First-principles data

According to GGA-PBEsol, orthorhombic Y₃InAs₂Br₆ [No. 69] (remark: doubtful: the cell and its end members may not have kept one structure) has an energy of mixing from Y2AsBr3 and In2AsBr3 in the P4/mmm structure of 12.07 meV/atom.